Calculated properties

We ran r²SCAN+SOC on holes in tetragonal Sr3Cu2Sc2O5S2 in I4/mmm and found that its Seebeck coefficient at 300 K (doping 1e+18 per cm³) is 625 μV/K, its Seebeck coefficient at 300 K (doping 1e+19 per cm³) is 427 μV/K, its Seebeck coefficient at 300 K (doping 1e+20 per cm³) is 234 μV/K and its Seebeck coefficient at 300 K (doping 1e+21 per cm³) is 61 μV/K.

When orthorhombic CsAuTe in Pmma is calculated with r²SCAN+SOC, the undoped Seebeck coefficient with scattering by density of states (900 K) is -694 μV/K.

When InSbTe3 in P21/m is calculated with r²SCAN+rVV10, the vibrational free energy (50 K) is 15 meV/atom, the vibrational free energy (100 K) is 7 meV/atom, the vibrational free energy (200 K) is -26 meV/atom, the vibrational free energy (298 K) is -70 meV/atom, the vibrational free energy (600 K) is -250 meV/atom and the vibrational free energy (1000 K) is -549 meV/atom.

When tetragonal Ba2CuF6 in I4/mmm is calculated with HSE06, the electronic permittivity is 2.50, the refractive index is 1.58, the birefringence is 0.003, the reflectance below the gap is 0.051 and the electronic polarisability is 10.7 Å³ per formula unit.

We ran r2SCAN on monoclinic distrontium titanate (Sr2TiO4) in P21/c and found that its energy above hull is 34 meV/atom, its cohesive energy is 6.12 eV/atom and its density is 4.40 g/cm³. In the lab, Sr2TiO4 (I4/mmm) shows a density of 4.7 g/cm³.

When n-type conduction in wurtzite-derived beryllium silicon nitride is calculated with PBEsol on HSE06 bands, the highest phonon energy is 137 meV.

When holes in Mg3TeO6 in R-3 is calculated with r²SCAN+SOC (remark: The holes are so heavy that they may hop rather than move in bands, which the calculation assumes), the Seebeck coefficient at 300 K (doping 1e+18 per cm³) is 781 μV/K, the Seebeck coefficient at 300 K (doping 1e+19 per cm³) is 583 μV/K, the Seebeck coefficient at 300 K (doping 1e+20 per cm³) is 385 μV/K and the Seebeck coefficient at 300 K (doping 1e+21 per cm³) is 187 μV/K.

We ran r²SCAN+U on orthorhombic Fe3(BO3)2 in Pnnm (at 300 K) and found that its median free path (heat carriers) is 18 nm, its median speed (heat carriers) is 3.4 km/s and its median lifetime (heat carriers) is 5.0 ps.